r2SCAN+rVV10 gives a lone Pd adatom on free-standing Cairo-pentagonal monolayer PdS2 (remark: such values missed their lab check) a (+1/0) thermodynamic transition level above the valence band edge of -0.24 eV, a (+1/0) thermodynamic transition level below the conduction band edge of 1.67 eV, an absolute (+1/0) transition level (vacuum level = 0) of -5.99 eV, a (0/-1) thermodynamic transition level above the valence band edge of 1.52 eV, a (0/-1) thermodynamic transition level below the conduction band edge of -0.08 eV and an absolute (0/-1) transition level (vacuum level = 0) of -4.24 eV.
r2SCAN+rVV10+SOC predicts that O2-substituted 1T-ZrS2 single layer, O2 on the S sublattice, free-standing (remark: the same atoms are lower as another defect; such values missed their lab check) has a (0/-2) thermodynamic transition level above the valence band edge of 1.82 eV, a (0/-2) thermodynamic transition level below the conduction band edge of -0.32 eV, an absolute (0/-2) transition level (vacuum level = 0) of -4.94 eV, a (+2/0) thermodynamic transition level above the valence band edge of -0.32 eV, a (+2/0) thermodynamic transition level below the conduction band edge of 1.81 eV and an absolute (+2/0) transition level (vacuum level = 0) of -7.07 eV.
DFT-HSE06 predicts that Al on a lattice site paired with B on a lattice site in cubic diamond (C) (lowest-energy structure taken separately for each charge) has a (0/-1) thermodynamic transition level above the valence band edge of 2.27 eV, a pressure coefficient of the energy separation from the VBM up to the (0/-1) level of 5 meV/GPa and a pressure dependence of the (0/-1) level depth below EC, d(EC − ET)/dP of 1 meV/GPa.
r2SCAN+rVV10+SOC gives intralayer interstitial Co in free-standing monolayer PtSe2 (1T phase) (remark: the same atoms are lower as another defect; such values missed their lab check) a (+1/0) thermodynamic transition level above the valence band edge of -0.16 eV, a (+1/0) thermodynamic transition level below the conduction band edge of 1.55 eV and an absolute (+1/0) transition level (vacuum level = 0) of -5.91 eV.
DFT-r2SCAN predicts that B on C's site next to a vacancy of C in 4H-SiC (P63mc) (in its lowest form at each charge) (remark: not checked against measurements) has a (0/-1) thermodynamic transition level above the valence band edge of 1.73 eV, a pressure coefficient of the energy separation from the VBM up to the (0/-1) level of -4 meV/GPa and a pressure dependence of the (0/-1) level depth below EC, d(EC − ET)/dP of 7 meV/GPa.
r2SCAN with HSE06 band edges gives Cl on C's site in B4C (Cm) (on the 2a site with 4 B neighbours at a mean 1.56 Å) (remark: the carriers may be the host's own; the host's gap may be too narrow) a (0/-2) thermodynamic transition level above the valence band edge of 3.14 eV and a (0/-2) thermodynamic transition level below the conduction band edge of 0.66 eV.
r2SCAN with HSE06 band edges predicts that Sc incorporated on the Ti sublattice in anatase (TiO2) (remark: less sure for a partly filled d or f shell; the host's gap is unsure; this method missed its lab check) has a (+3/-1) thermodynamic transition level above the valence band edge of 0.72 eV and a (+3/-1) thermodynamic transition level below the conduction band edge of 2.91 eV.
DD-r2SCAN gives Si on the N site paired with a vacant N site in beta-Si3N4 (on N bonded to 3 Si at 1.74 Å on average and N bonded to 3 Si at 1.74 Å on average, magnetization 0 μB per cell at charge -2 and 1 μB per cell at charge -3) a (-2/-3) thermodynamic transition level above the valence band edge of 6.07 eV and a (-2/-3) thermodynamic transition level below the conduction band edge of 0.88 eV.
DFT-HSE06 gives Nb-for-Hf substitution in a freestanding 1T-phase HfS2 monolayer (remark: such values missed their lab check) a (-1/-2) thermodynamic transition level above the valence band edge of 2.46 eV, a (-1/-2) thermodynamic transition level below the conduction band edge of -0.28 eV and an absolute (-1/-2) transition level (vacuum level = 0) of -4.59 eV.
DFT-HSE06 predicts that V_Mo point defect in a suspended 2H-MoSe2 monolayer (remark: such values missed their lab check) has a (-1/-2) thermodynamic transition level above the valence band edge of 1.98 eV, a (-1/-2) thermodynamic transition level below the conduction band edge of -0.01 eV and an absolute (-1/-2) transition level (vacuum level = 0) of -3.74 eV.
DD-RSH-CAM + a hydrogenic model with r2SCAN's band mass gives a Zn interstitial in α-Ga2O3 (remark: a lower state may be missing; the host's gap may be too wide; this method missed its lab check) a (+2/+1) thermodynamic transition level above the valence band edge of 5.83 eV, a (+2/+1) thermodynamic transition level below the conduction band edge of 0.07 eV, a (+1/0) thermodynamic transition level above the valence band edge of 5.89 eV and a (+1/0) thermodynamic transition level below the conduction band edge of 0.02 eV.
G0W0 from r2SCAN + r2SCAN relaxation energies predicts that N incorporated on the O sublattice in t-ZrO2 (remark: the host's gap may be too narrow; not converged with the cell's size; not checked against measurements) has a (+2/+1) thermodynamic transition level above the valence band edge of 2.21 eV and a (+1/-1) thermodynamic transition level above the valence band edge of 2.42 eV.